Computed values

DFT-r2SCAN predicts that LuMn2Sn2 [I4/mmm, tetragonal] (on the lattice of LuMn2Ge2) has a magnetic moment of 1.22 μB/atom.

DFT-PBEsol gives CoAu5Ga2Bi2 [P3m1, trigonal] a volume of 20.5 Å³/atom.

DFT-PBEsol gives Cu3AsSSe3 [Cm, monoclinic] a formation energy of -0.16 eV/atom.

r2SCAN+rVV10 gives TiMoReSe6 [Cm, monoclinic] (-2.4% biaxial strain in the (010) plane) a density of states within about 0.2 eV of the Fermi level of 0.222 states/eV per atom, an energy relative to the unstrained cell of 9.247 meV/atom and a mean in-plane stress, positive in tension of -2.946 GPa.